Calculated properties

With r2SCAN, we obtain for LaCeH4 [P4/mmm] a ⟨q_Bader⟩(La) of 1.57 e, a ⟨q_Bader⟩(Ce) of 1.56 e and a ⟨q_Bader⟩(H) of -0.78 e. Calculations on Sr3Ag2Ga4 [C2/m] with r2SCAN yield a real part of the relative permittivity at 633 nm of -10 and an imaginary dielectric function ε_2(633 nm) of 13. Calculations on Sr4NiSb3O12 [Im-3m] with r²SCAN+U yield an E_form of -2.30 eV per atom. Calculations on Ca3Au2Ga [P4/mmm] with r2SCAN yield an energy width ΔE of the hyperbolic window of 0.00 eV and an average interband contribution to Im(ε) in the 800–2500 nm range of 23. With r2SCAN, we obtain for HfV2Pd9 [I4/mmm] a density of states at the Fermi energy of 0.35 per eV per atom. With r2SCAN, we obtain for Y2ScPdGa3Ge2 [Amm2] an E_form of -0.82 eV per atom. Calculations on BOS [Pm] with r²SCAN+rVV10 yield a C44 of 10.8 GPa, a C55 of 13.9 GPa, a C66 of 12.9 GPa, a C15 of 1.3 GPa, a C25 of -0.7 GPa and a C35 of 6.1 GPa. Calculations on GaIrS3 [P21/m] with r²SCAN+rVV10 yield an effective hole mass for density of states calculations of 1.4 m_e, a 300 K effective density of valence-band states N_V of 4.2e+19 cm⁻³ and a splitting of the top two valence bands of 0.47 eV. With r2SCAN, we obtain for CaY2BiO6 [R3] a G of 53.3 GPa, an elastic modulus (E) of 139 GPa, a Poisson's ratio of 0.31, a calculated density of 5.84 g/cm³, an incompressibility K of 117 GPa and a universal anisotropy index A^U of 0.19. With r2SCAN, we obtain for CaAgSn2S4 [P2/m] an average Bader volume of Ag of 20.1 Å³, an average Bader volume of Ca of 12.9 Å³, an average Bader volume of Sn of 20.0 Å³ and an average Bader volume of S of 26.6 Å³. With r2SCAN, we obtain for Mg5In4Sn2 [Pbam] an average Bader volume of Mg of 8.3 Å³, an average Bader volume of In of 35.1 Å³ and an average Bader volume of Sn of 40.7 Å³. With r²SCAN+U, we obtain for Ni2O(PO4) [Pnma] a magnetization of 0.42 T and a spin polarization ratio at the Fermi level of 100 %.